## bare non-crystalline Al₂O₃, C atom (in C2H5S; bonded to 3 H and C) of reacted EtSH (split into C2H5S (on Al) and H (on O)), surface concentration Γ = 0.90 nm⁻²
PBEsol ΔSCF on r²SCAN+rVV10 geometries results
remark: not checked against measurements; one small patch, and a learned potential made the glass; other products may be lower
E_b(C 1s) − E_b(1s of C bonded to 3 H and C in gaseous EtSH): -1.18 eV

## GaN(10-10), with one NH2 on each top Ga and one H on each top N, after adsorbing 2.0 HF per nm², removal of one surface atom as NH3(g), 0.99 nm² cell
HSE06//r²SCAN+rVV10 results
remark: not checked against measurements; an upper bound
ΔE_rem (minimum over sites found, any ligands supplied by the surface): 0.32 eV

## chlorine-passivated (2×1) reconstruction of the germanium (001) surface, outside the reaction site, reaction SnH4(g) → SnH3* + H* (dissociative adsorption) at the two atoms of one dimer (bare Ge and bare Ge), lateral cell area of 2.56 nm²
transition-state theory on RPBE//r²SCAN+rVV10 results
remark: r2SCAN+rVV10 missed its lab check on barriers
lg(k/s⁻¹), adsorbed state → TS, at 300 °C: 9.8
lg(k/s⁻¹), adsorbed state → TS, at 400 °C: 10.2
lg(k/s⁻¹), adsorbed state → TS, at 500 °C: 10.4

## interstitial H near the interface of amorphous SiO2 on β-Ga2O3(-201), 1.6 Å into the amorphous SiO2 from interface 2, bonded to 1 O at charge +1, bonded to 1 Ga at charge -1, Fermi level at the VBM of β-Ga2O3, against H2 molecules
r²SCAN results
remark: one site in one model; the H stays a proton, with its electrons on the stack's own atoms; not checked against measurements
E_form(q = 0): 1.95 eV

## amorphous InGaZnO4 of low density (4.75 g/cm³), Zn atom (neighbours O at 2.05, 2.06, 2.07, 2.08 and 2.17 Å; nearest metal Ga at 2.82 Å; 3.05 Å from the defect) at an O vacancy with one H 3.6 Å away (charge 0; as H on metal; the missing O was bonded to 1 In, 2 Ga and 1 Zn; the metals nearest to the vacant site are Ga at 1.8 Å, Zn at 2.7 Å, Ga at 3.0 Å, Ga at 3.4 Å and Ga at 3.7 Å)
HSE06 on r²SCAN geometries results
remark: not checked against measurements; a learned potential made the glass; the isotropic part lacks core polarization; this form is never the stable one in HSE06
isotropic value of the ⁶⁷Zn hyperfine A tensor: 7.9 MHz
⁶⁷Zn HFC tensor principal value of least magnitude: 7.3 MHz
intermediate-magnitude ⁶⁷Zn A-tensor principal component: 7.6 MHz
largest-magnitude ⁶⁷Zn A-tensor principal component: 8.7 MHz

## N on Si's site with added H near the interface of HfO2 on Si(001), 2.1 Å into the Si from interface 1, the upper (001) face of Si against HfO2
HISS results
remark: one site in one model; one charge is only metastable; includes a wider rearrangement of the stack; its depth differs with its charge; the same calculation in HSE06 missed its lab check
defect level (+1/0) above E_V of silicon: -0.20 eV

## single Ni atom adsorbed at the B step edge (triangular microfacet) of Cu(111)
r²SCAN+rVV10 results
first-neighbour Cu distance at the step foot: 2.34 angstrom
atoms-in-molecules (Bader) charge at the step foot: 0.05 e
magnitude of the Hirshfeld spin moment at the step's foot: 0.96 μ_B

## Pd₂Si [P6̄2m], Ca-on-Pd substitution, most stable of the symmetry-inequivalent sites
PBEsol on r²SCAN geometries results
remark: not checked against measurements
solution energy of Ca relative to bulk Ca and bulk Pd: 0.10 eV

## Si₂Ta [P6₂22], Ca-on-Ta substitution
r²SCAN results
remark: not checked against measurements
solution energy of Ca relative to bulk Ca and bulk Ta: 3.02 eV

## Ta [Im3̄m], substitutional Os on the Ta site at the 1/2⟨111⟩ screw dislocation, Burgers vector b = 1/2⟨111⟩, ξ = ⟨111⟩, linear defect density of 1 per 8.5 Å
PBEsol results
remark: the same calculation in r2SCAN missed its lab check; only the best place tried, as it's hardly bound or is repelled
binding energy to the dislocation (positive = attractive): -0.06 eV

## a-Si₃N₄ carrying 4.3 F and 4.3 NH per square nanometre, Hf atom (bonded to 4 Cl, and to N of the surface) of intact adsorbed HfCl4, surface concentration Γ = 0.86 nm⁻²
PBEsol ΔSCF on r²SCAN+rVV10 geometries results
remark: its lab check passed, but had no case like this; one small patch, and a learned potential made the glass; the surface is metastable, as it has a lower form; its calibration, in a metal, may not carry over; less sure for a transition metal in a compound
Hf 4f7/2 BE (vs. E_vac of the adsorbate-free surface, one-point calibration to experiment): 21.89 eV

## gaseous MoO2Cl2(NMe3), name: dichlorodioxo(trimethylamine)molybdenum
binary-encounter-Bethe (BEB) theory on G0W0 levels//ωB97X-D3(BJ) results
remark: not checked against measurements
electron-impact total ionization cross section (TICS) at 12 eV: 0.435 Å²
electron-impact total ionization cross section (TICS) at 15 eV: 2.83 Å²
electron-impact total ionization cross section (TICS) at 20 eV: 8.43 Å²
electron-impact total ionization cross section (TICS) at 30 eV: 16.5 Å²
electron-impact total ionization cross section (TICS) at 50 eV: 23.5 Å²
electron-impact total ionization cross section (TICS) at 70 eV: 25.2 Å²

## bare (101)-oriented anatase TiO₂ substrate, ordered monolayer of the phosphonic acid C11H26NO3P (R-PO(OH)2 → RPO3H* + H*, R = 11-aminoundecyl, H* on a surface anion)
optB88-vdW on rev-vdW-DF2 geometries results
remark: this kind of calculation missed its lab check; at one density or more, protons moved, so the layer isn't quite the equation's product
surface coverage that minimizes the energy per molecule (out of 2.58, 3.45 and 5.17): 2.58 molecules/nm²

## amorphous In-Ga-Zn-O (In:Ga:Zn = 1:4:1), Zn atom (bonded to 4 O; to 5 O without the defect; 2.21 Å from the defect) at an O vacancy holding one H (charge +1; as H on metal; the missing O was bonded to 1 In, 1 Ga and 1 Zn; nearest metals Ga at 1.9 Å, In at 2.2 Å, Zn at 2.2 Å, Ga at 3.4 Å and Ga at 3.6 Å)
LAK on r²SCAN geometries results
remark: such values missed their lab check; a learned potential made the glass
QCC C_Q for Zn-67: -9.9 MHz

## monoclinic HfO₂, F-on-O substitution neighboring a Sc-on-Hf substitution, charge -1, spin 1/2, on the O site with 3 Hf at a mean 2.08 Å, about C1 symmetry, nucleus: Hf with 7 O at 2.04 to 2.24 Å, 3.54 Å from the atom with the most spin
r²SCAN on HSE06 geometries results
site spin magnetisation (Voronoi-cell integration): 0.012 electrons

## interstitial Ag in amorphous GeSe, charge state +1, E_F at midgap, averaged over the lowest-energy site of each cell
PBEsol on r²SCAN geometries results
remark: not checked against measurements; a learned potential made the glass
insertion energy relative to bulk Ag: 0.05 eV
solution energy with a gas-phase Ag atom as reference: -3.04 eV

## the gas-phase dissociative ionization e⁻ + Ru(NH2)(hfac)(CO)2 → Ru(NH2)(CO)2 + hfac⁺ (rearranged) + 2 e⁻, hfac: hexafluoroacetylacetonato
B2GP-PLYP-D3(BJ)//ωB97X-D3(BJ) results
remark: not checked against measurements
thermodynamic threshold energy at 0 K: 13.82 eV

## bilayer of WSiGeN4 (N-Si-N-W-N-Ge-N from the bottom) with its upper layer shifted 7/12 of the cell's long diagonal from AbBcBbA AcCbCcA stacking, sites lettered from the bottom, anions in capitals, AbBcBbA BaAcAaB is at 1/3
r²SCAN+rVV10 results
remark: not checked against measurements
energy of this stacking minus that of AbBcBbA BaAcAaB stacking: 45.64 meV per unit cell
interlayer spacing d (between the facing atomic planes): 3.049 angstrom
Δφ (electrostatic potential in vacuum, above minus below): -989.3 mV

## the reaction SiH3N(CH3)2* → SiH2N(CH3)2* + H* on Si-terminated C54-TiSi2(111) precovered with 4.4 CH3CH(CH3)O per nm², 1.36 nm² cell
harmonic transition-state theory on RPBE//rev-vdW-DF2 results
remark: the layer has a lower arrangement that the search missed; the surface itself rearranges; counts from the reactant's rearranged layer; the top may be too high, as its layer is in a higher form than the reactant's; the search may have missed a lower arrangement of the layer; may be too fast, as any rise to the separated fragments isn't counted
log10 of the reactive uptake coefficient at 300 °C, excluding site blocking by the layer: -32.9

## Cl substituting for Co at the coincidence interface of B20 CoSi(001) with Ti(0001), minimum-energy site, one solute / 1.15 nm², 6:15 surface supercell match, θ = 0°, Ti strains 3.4% and -0.5%
r²SCAN results
remark: an idealized interface, with no sites tried inside the Ti; the partner has distorted; r2SCAN probably overstates its magnetism; a lower, rearranged form isn't counted; the host has moments that may be an artifact; the interface was relaxed in a higher electronic state
closest Cl-Ti separation at the solute atom: 2.27 angstrom
closest Cl-Si separation at the solute atom: 2.95 angstrom
atoms-in-molecules (AIM) charge of the Cl solute atom: -1.18 e
m_Hirshfeld of the Cl solute: 0.00 μ_B
Voronoi volume V_V of solute Cl: 14.3 Å³

## H-terminated InN(0001), reaction InCH3(g) → InCH3* (adsorption of a growth species), H on 3 of every 4 surface atoms, 1.30 nm² slab cell
r²SCAN+rVV10 results
remark: not checked against measurements
adsorption energy E_ads (negative if bound): -2.39 eV

## BN [F4̄3m], Si-on-B substitution, total spin moment of 0 μB in the +1 charge state and 1 μB in the 0 charge state
HSE06 results
remark: one charge is never the lowest (negative U); depends on the cell's size; such energies were too low in their lab check
vertical electron photoionization energy of the defect in charge state 0: 0.29 eV
vertical luminescence energy for valence-band hole capture, initial defect charge 0: 5.50 eV

## OH-terminated α-cristobalite SiO₂(101), 4.9 single SiOH/nm², reaction O-Fe(iPr-amd)* + H2O → O-Fe(OH)* + HiPr-amd (co-reactant's ligand exchange; following O-H* + Fe(iPr-amd)2 → O-Fe(iPr-amd)* + HiPr-amd; the grafted Fe is bonded to one O and one OH of the surface; iPr-amd = N,N'-diisopropylacetamidinato), lateral cell area of 1.63 nm²
r²SCAN+rVV10 results
net Bader charge of the reacting Fe atom at the saddle point: 1.37 e
net Bader charge of the reacting O atom at the saddle point: -1.23 e
net Bader charge of the reacting H atom at the saddle point: 0.61 e

## third transition state in the aqueous cleavage of the Si-O bond of Si(OSiH3)2(OH)-OH (a cluster model of SiO2) by HO2⁻ (keeping its O-O bond), 3 further explicit waters, etchant at 1 mol/L, associative path; at this point: Si-O breaks
ωB97M-V/SMD//B3LYP-D4 results
WBI of the Si–O bond to the leaving group: 0.25
intrinsic atomic orbital (IAO) charge on the Si center: 1.87 e
partial charge on the leaving oxygen from intrinsic atomic orbital analysis: -0.75 e

## the reaction Co(tmeda)Cl2* → CoCl2* + tmeda* on Co/Si-terminated CoSi2(110), tmeda: tetramethylethylenediamine
harmonic transition-state theory on rev-vdW-DF2 results
remark: this method missed its lab check on barriers; the path may rise further; only an estimate, as no saddle converged
log10 of the forward rate constant in s⁻¹ at 200 °C: 6.3
log10 of the forward rate constant in s⁻¹ at 300 °C: 7.6
log10 of the forward rate constant in s⁻¹ at 400 °C: 8.5
log10 of the reverse rate coefficient in s⁻¹ per surface site at 300 °C, for unit coverages of the reacting species: 3.7
log10 of the fraction of gas-phase collisions with the surface that lead to reaction at 300 °C: 0.0

## layered hexagonal polymorph of AlN (kept unbuckled) with magnesium on 18.8% of the metal sites and 6.25% of the nitrogen sites vacant for charge balance, σ = 0, single SQS configuration, Al₃₉Mg₉N₄₅
PBEsol results
remark: not checked against measurements
lattice parameter a: 3.363 angstrom
c lattice parameter: 4.178 angstrom

## amorphous In-Ga-Zn-O (In:Ga:Zn = 2:1:2), Ga atom (bonded to 5 O; 3.15 Å from the defect) at interstitial H (charge -1; as a hydroxyl; nearest metals Zn at 2.4 Å, In at 2.5 Å, Zn at 2.6 Å, Zn at 3.0 Å and In at 3.0 Å)
HSE06 on r²SCAN geometries results
remark: such values missed their lab check; a learned potential made the glass; it may ionize in a larger cell; metals trap two of the electrons, and in HSE06 such forms are almost never as stable as charge +1; includes a lasting rearrangement of the glass
⁷¹Ga C_Q: -10.4 MHz

## AlCV₂ [P6₃/mmc], In interstitial defect
RPBE on r²SCAN geometries results
remark: not checked against measurements; it pushes an atom of Al off its site
heat of solution of In from bulk indium: 4.30 eV

## model 2 of the HfO₂/SiO₂/Si(001) stack, added F atom (bonded to 1 Si at 1.60 Å; 0.7 Å into the amorphous SiO2 from the Si/SiO2 interface at the channel's upper face) at a Si dangling bond (backed by two Si and one O) with added F (charge 0; 0.1 Å into the amorphous SiO2 from the Si/SiO2 interface at the channel's upper face) in a stack
r²SCAN ΔSCF on HSE06 geometries results
remark: atoms' shifts narrowly missed their lab check; one small model of the interface
F 1s BE (vs. Si VBM, calibrated to one measured peak): 685.81 eV

## bare WC(0001), ending in W, ordered monolayer of the carboxylic acid C9H18O2 (R-COOH → RCOO* + ½ H2, R = octyl), 4.55 × 10¹⁴ molecules/cm², 1 per cell
optB88-vdW on rev-vdW-DF2 geometries results
remark: not checked against measurements; a carboxylate has bent over, and binds through its carbon too
energy change per molecule on reaction of the gas with the uncoated surface (negative if energy is released): -2.89 eV

## 4H-CSi, As-on-Si substitution neighboring a F-on-C substitution, 4H polytype, charge +2, on the C site with 4 Si at 1.89 Å and the Si site with 4 C at 1.89 to 1.90 Å, atom: F with 2 Si at 1.83 to 1.84 Å, part of the defect
PBEsol ΔSCF on r²SCAN geometries results
remark: such values missed their lab check, which had only other elements
F 1s XPS chemical shift vs. F on the C site (q = +1): 0.33 eV

## pristine Rh(111), Ta atom (in Cl4Ta; bonded to 4 Cl, and to 3 Rh of the surface) of the adsorbed product of the step TaCl5 → TaCl4* + Cl*, surface concentration Γ = 1.01 nm⁻²
r²SCAN on r²SCAN+rVV10 geometries results
remark: the product may have lower forms
Bader effective charge of tantalum in the ground state: 2.03 e
Bader charge of Ta with the core hole (hole charge included): 1.56 e
change in adsorbate Bader electron population from the ground state to the core-hole state (overestimates electron transfer): 1.23